Calculated properties

rev-vdW-DF2 gives SiH2Cl2* → SiHCl2* + H* on the Si-terminated tetragonal WSi2(112) surface with 9.6 CO/nm² preadsorbed (periodic surface cell of 1.24 square nanometres) (remark: this method missed its lab check on clean surfaces' barriers; the layer has a lower arrangement that the search missed; the surface itself rearranges; counts from the reactant's rearranged layer; the top may be too high, as its layer is in a higher form than the reactant's; the search may have missed a lower arrangement of the layer; may include a further rebuilding of the surface; the layer is metastable; only an estimate, as no saddle converged) a saddle-point energy with respect to the gaseous reactant of 1.27 eV. TASK on r²SCAN+rVV10 geometries predicts that 2H-MoSe2 (P63/mmc) with Br on 1% of the Se sites (3.2×10²⁰ cm⁻³) (bulk layered crystal, periodic array of neutral dopants, at the undoped r2SCAN+rVV10 lattice, no spin-orbit coupling) (remark: not checked against measurements; its carriers are neither clearly free nor bound) has a valence-band shift ΔEv relative to the undoped crystal, aligned at the host cores of -0.011 eV, a spectral weight PKm(k) of the valence band edge state of 99 %, a bromine character of the valence band edge of 0.1 % and a valence band edge spin splitting (minority minus majority) of 0.018 eV. r²SCAN+rVV10 predicts that the band of the C-C stretch of CH bonded to two C and Ru (mixed with the bend of CH bonded to two C and Ru; scissor of CH2 bonded to C and Ru; one mode per cell) at the reacting site after the step O-H* + Ru(EtCp)(dmpd) → O-Ru(dmpd)* + EtCpH (dmpd = 2,4-dimethylpentadienyl) on α-cristobalite SiO2(101) with 4.9 single silanols per nm² (1.6 nm² cell) (remark: not checked against measurements; the product may have lower forms) has an infrared intensity per cell for polarization perpendicular to the surface of 0.1 km/mol. r²SCAN+rVV10//rev-vdW-DF2 predicts that CH3CHOH on Mo(110) in the presence of preadsorbed acac (2.3 ligands/nm²) (1.75 nm² cell, acac: acetylacetonate) (remark: the same calculation in rev-vdW-DF2 missed its lab check on clean surfaces; the layer has a lower arrangement that the search missed) has a ΔEf (vs. CH4(g), H2O(g), H2(g)) of 1.29 eV. r²SCAN predicts that the N-N pair (NO–NO) in zircon (ZrSiO4) (charge 0, atom: N with 1 N at 1.52 Å, 1 Si at 1.74 Å and 2 Zr at 2.24 to 2.27 Å, part of the defect) has a ground-state Bader charge of N of -1.32 e. r²SCAN predicts that P-site Ga at the 90° In-core Shockley partial in cubic InP [F-43m] (Burgers vector 1/6⟨112⟩, line along ⟨110⟩, glide plane (111), core structure: glide set, with the double-period reconstruction, one defect per 16.7 Å of line) has a shortest interatomic distance from Ga in the bulk crystal (charge state -1) of 2.56 Å, a q_Löwdin(Ga), bulk, defect charge -1 of -0.45 e and a Hirshfeld magnetic moment of Ga in the bulk in charge state -1 of 0.24 μ_B. r²SCAN predicts that an O atom (bonded to 1 In, 1 Ga and 1 Zn; 3.41 Å from the defect) at an O vacancy holding two H (charge +2; as one H on metal and a hydroxyl; the missing O was bonded to 1 In, 1 Ga and 1 Zn; nearest metals Ga at 2.0 Å, In at 2.2 Å, Zn at 2.2 Å, Ga at 3.2 Å and Ga at 3.8 Å) in amorphous indium gallium zinc oxide with an atomic ratio of In:Ga:Zn = 1:4:1 (remark: not checked against measurements; a learned potential made the glass; without the cell's charged background, about 0.2 eV higher per unit of positive charge; with the core hole its sign may differ) has an initial-state contribution to the O 1s binding energy shift from the average over O atoms in the defect-free film of -0.06 eV and a defect-induced initial-state shift in the O 1s binding energy of the same atom of 0.10 eV. HSE06 on r²SCAN geometries gives an O atom (bonded to 2 In and 1 Ga; 3.06 Å from the defect) at an O vacancy with one H 3.7 Å away (charge -1; as H on metal; the missing O was bonded to 1 In and 2 Ga; the metals nearest to the vacant site are In at 1.5 Å, In at 2.0 Å, In at 2.4 Å, In at 3.3 Å and Ga at 3.3 Å) in amorphous In-Ga-O with In:Ga = 1:1 (remark: such values missed their lab check; a learned potential made the glass; it may ionize in a larger cell; metals trap two of the electrons, and in HSE06 such forms are almost never as stable as charge +1) a ¹⁷O quadrupolar coupling constant C_Q of 5.44 MHz. r²SCAN+rVV10 gives the reaction Hf* + 4 F* + 2 HI(g) → HfF2I2(g) + 2 HF(g) at the added Hf atom (originally bonded to 6 F) on HfF4(100) plus one HfF4 unit (in-plane supercell area: 1.52 nm2) (remark: this method missed its lab check on which materials etch) an energy change of the overall reaction per etched atom of 2.76 eV. r²SCAN+rVV10//rev-vdW-DF2 predicts that the bond scission of adsorbed CCHCHCO that gives CCHCHC* and O* on platinum (111) (remark: the same calculation in rev-vdW-DF2 missed its lab check) has an ETS − EIS, with the adsorbed reactant as initial state of 2.45 eV. ωB97M-V/SMD//B3LYP-D4 predicts that the second transition state in the aqueous cleavage of the Si-O bond of Si(OH)3-OC2H5 (a cluster model of deposited SiO2) by H3PO4 (3 further explicit waters, etchant at 1 mol/L, associative path; at this point: Si-O breaks) has a Wiberg bond index of the Si–O bond to the leaving group of 0.22, a net atomic charge of the silicon centre from intrinsic atomic orbitals of 1.91 e and an IAO partial charge of the leaving oxygen atom of -0.59 e. ωB97M-V/SMD//B3LYP-D4 gives Ge–Si bond oxidation in Ge(SiH3)(OH)F-SiH3 (SiGe model cluster) by aqueous HO2⁻ (with 3 extra water molecules treated explicitly, 1 mol L⁻¹ etchant, oxidation via a multistep mechanism) (remark: this method missed its lab check; no saddle was found, so a constrained structure stands in for it) an electronic energy change from the separated reactants to the first transition state (forming the Si-O bond) of -45.2 kJ/mol and an electronic energy of the second saddle point (Ge-Si breaking) relative to the separated-reactant asymptote of -60.5 kJ/mol. LDA on rescaled PBEsol geometries gives the ledge along [1-12] on the (110)-oriented surface of cubic Rh [Fm-3m] (non-reconstructed (5 3 -1) vicinal slab, 1 ML step height, 4.4 Å terrace width) (remark: rough, as it depends on the slab's thickness; such dipoles came out smaller than the few measured ones) a step dipole moment per repeat unit (positive when it reduces the work function) of -0.019 D. rev-vdW-DF2 predicts that SiH3 adsorbed on Ru(10-15) precovered with 1.8 acac per nm² (1.69 nm² cell, acac: acetylacetonate) has a Bader net charge Q_ads of 0.10 e, an adsorption-induced work function change of 0.32 eV and a highest harmonic vibrational frequency of the adsorbate of 2101 cm⁻¹. r²SCAN predicts that polar Pca2₁ HfO2 containing Ba on 6.25% of cation sites together with compensating O-site vacancies on 3.12% of O sites ((111) film, biaxial strain ε = +2%, one quasi-random cation arrangement in a Hf30Ba2O62 cell) (remark: not checked against measurements; the polar phase is strongly distorted) has a mean strain-clamped static permittivity, electronic plus ionic of 33.3, a static dielectric constant normal to the film at fixed strain of 31.1, an ε∞ (mean) of 4.62, a long-axis (a) static dielectric constant, strain-clamped of 22.2, a static relative permittivity εr along the b axis at constant strain of 28.5 and a static dielectric constant parallel to the polarization axis c at constant strain of 49.3. LAK on r²SCAN geometries predicts that an O atom (bonded to 2 Ga and 2 Zn; 3.05 Å from the defect) at interstitial H (charge -1; as a hydroxyl; nearest metals Ga at 2.3 Å, Zn at 2.4 Å, Ga at 2.5 Å, Ga at 2.5 Å and Zn at 2.7 Å) in amorphous Ga-Zn oxide (Ga:Zn = 2:1) (remark: such values missed their lab check; a learned potential made the glass; metals trap two of the electrons; includes a lasting rearrangement of the glass) has a ¹⁷O quadrupolar coupling constant C_Q of 2.37 MHz. r²SCAN gives Er replacing Al (ErAl) in cubic InAl3As4 [P-43m] (alloy with an ordered atomic arrangement) a Q_Bader(Er), q = 0 of 1.73 e. rev-vdW-DF2 predicts that the surface reaction CHCHCHCHC_ads → CHCHCH_ads + CHC_ads on Mo5Si3(110), Si termination has a length of the breaking C-C bond at the TS of 2.48 Å, an imaginary frequency of the transition state (magnitude, rigid slab) of 314 cm⁻¹, a net atomic Bader charges summed over the adsorbate in the transition state of -2.70 e and an E_ZPE(TS) − E_ZPE(IS) of -0.11 eV. HSE06-D3(BJ)//r²SCAN+rVV10 gives the ligand transfer F* + Ga(CH3)3 → CH3* + GaF(CH3)2, which hands CH3 to a top Zr atom (originally bonded to 6 F) on β-ZrF4(-111) (1.80 nm² cell) (remark: not checked against measurements) a ΔE of the deepest bound state found vs. the separated reactants of -0.76 eV and a reaction energy from the most stable bound state found to the separated products of 1.85 eV. rev-vdW-DF2 gives the band of the Y-O stretch of O bonded to Mo and Y (mixed with the Mo-Cl stretch of Cl bonded to Mo; one mode per cell) at the reacting site after the step O-H* + MoO2Cl2 → O-MoO2Cl* + HCl on hydroxylated bixbyite Y2O3(111), with 3.1 bridging OH per nm² (1.9 nm² cell) (remark: not checked against measurements; the product may have lower forms) an infrared intensity per cell for polarization perpendicular to the surface of 6.2 km/mol. rev-vdW-DF2 predicts that AlH(Me-amd) adsorbed on Al/Cu-terminated θ-CuAl2(101) (Me-amd: N,N'-dimethylacetamidinate) has a closest Al(ads)–Cu(surf) contact of 2.36 Å, a nearest-neighbor distance from adsorbate Al to surface Al of 2.91 Å, a closest N(ads)–Al(surf) contact of 2.07 Å, a longest intra-adsorbate Al-N bond length of 2.07 Å, a longest intra-adsorbate C-N bond length of 1.48 Å and a d(Al–C) in the adsorbate of 2.46 Å. r²SCAN predicts that Ni replacing Al at an edge-type threading dislocation with an a-type Burgers vector in hexagonal AlN [P63mc] (Burgers vector 1/3⟨11-20⟩, line along [0001], glide plane (1-100), core structure: 4 ring, one defect per 10.0 Å of line) has a Ni nearest-neighbour distance at the dislocation core (q = -1) of 1.89 Å, a Löwdin charge on Ni at the dislocation core in charge state -1 of 1.13 e, a local magnetic moment of Ni at the dislocation core, charge state -1 (Hirshfeld partitioning) of 1.49 μ_B, a lowest-energy site to core center distance (q = -1) of 2.8 Å and a Voronoi excess volume, before segregation, of its most favourable core site at charge -1 of 12.4 %. RPBE//rev-vdW-DF2 predicts that SiIOCH3* dissociation into CH3O* + SiI* on the silicon-terminated (210) surface of HfSi (b < c < a setting) (remark: not checked against measurements) has a reaction energy relative to isolated adsorbed species, without coadsorbate interactions of -0.21 eV. r²SCAN gives a Ga atom (bonded to 5 O; 3.77 Å from the defect) at an O vacancy holding two H (charge +2; as one H on metal and a hydroxyl; the missing O was bonded to 1 In and 2 Ga; nearest metals Ga at 1.8 Å, Ga at 1.9 Å, In at 2.3 Å, Ga at 3.1 Å and Ga at 3.3 Å) in amorphous In-Ga-O with In:Ga = 1:5 (remark: such values missed their lab check; a learned potential made the glass) a ⁷¹Ga quadrupolar coupling constant C_Q of -12.1 MHz and an asymmetry parameter η of the electric field gradient tensor of 0.07.